wurtzite AlN, Pt at the Al position (PtAl), charge 0, spin 3/2, about C3v symmetry, nucleus: N with 4 Al at 1.88 to 1.90 Å, 4.8 Å from the atom with the most spin, mean of 9 alike by HSE06 -> isotropic ¹⁴N hyperfine coupling a 0.74 MHz, axial ¹⁴N hyperfine coupling b (A∥ = a + 2b) 0.25 MHz, quadrupole coupling eQVzz/h of ¹⁴N -0.16 MHz, field-gradient asymmetry η 0.33, net spin on the atom (in its Voronoi cell) 0.012 electrons, net s spin on the atom (in its PAW sphere) 0.001 electrons